First-principles data

| Formula | Symmetry | System | Theory | Result |
|---|---|---|---|---|
| MgTe | P4/nmm | - | optB86b-vdW | net magnetic moment 0.0 μB per atom |
| Rb₂TlBiTe₃ | P2₁3 | temperature: 300 | Boltzmann equation in PET-MAD, on a structure that the potential relaxed and DFT didn't | share of the lattice thermal conductivity that is tunnelling between modes at 300 K by the Boltzmann equation in a learned potential 31.37 %; share of the heat-carrying phonons' scattering that is by four-phonon collisions at 300 K by the Boltzmann equation in a learned potential 10.3 %; free path beyond which half of the heat is carried at 300 K by the Boltzmann equation in a learned potential 9.1 nm; lattice thermal conductivity along a at 300 K by the Boltzmann equation in a learned potential 0.31 W/(m K); lattice thermal conductivity along b at 300 K by the Boltzmann equation in a learned potential 0.31 W/(m K); lattice thermal conductivity along c at 300 K by the Boltzmann equation in a learned potential 0.31 W/(m K) |
| Mg3VS4 | Pm-3m | - | r2SCAN meta-GGA | largest atomic moment 2.48 μB; magnetisation 0.00 T; lead of parallel spins over the best other order -86 meV per magnetic atom |
| SrCu₂Ga(11-26) surface | R-3m | - | DFT (PBEsol) | work function 3.4 eV |
| CaBe₂P₂ | P-3m1 | - | r2SCAN meta-GGA | volume 16 Å³ per atom |
| AgIrS₂ | R-3m | - | HSE06 hybrid DFT | static dielectric constant 9 |
| Ba2AuP | Fm-3m | - | HSE06 hybrid DFT | calculated band gap 1.0 eV |
| InGa₅N₆ | P-4m2 | temperature: 300 | Boltzmann equation in PET-MAD, on a structure that the potential relaxed and DFT didn't | mean lattice thermal conductivity at 300 K by the Boltzmann equation in a learned potential 95.58 W/(m K); lattice thermal conductivity in its best direction at 300 K by the Boltzmann equation in a learned potential 112.62 W/(m K); lattice thermal conductivity in its worst direction at 300 K by the Boltzmann equation in a learned potential 61.50 W/(m K); ratio of the best direction's lattice thermal conductivity to the worst's at 300 K by the Boltzmann equation in a learned potential 1.83; mean lattice thermal conductivity with one isotope of each element at 300 K by the Boltzmann equation in a learned potential 112.61 W/(m K); mean width of the phonons, as a share of their frequency, at 300 K by the Boltzmann equation in a learned potential 0.19 % |
| Tl₂AlGe₃SiBO₁₂ | I-4 | - | HSE06 hybrid DFT | calculated least direct gap 5.60 eV |
| AlSiP | Pmn2₁ | - | r²SCAN+rVV10 | shear modulus 55 GPa; Young's modulus 138 GPa |
| PtSiS₃ | C2/m | - | r²SCAN+rVV10 | volume 21 Å³ per atom |
| Ba₂BiZnO₆ | Fm-3m | - | r2SCAN meta-GGA | root-mean-square Fermi velocity 2.34 10⁵ m/s; plasma frequency along a 2.33 eV; plasma frequency along b 2.33 eV; plasma frequency along c 2.33 eV |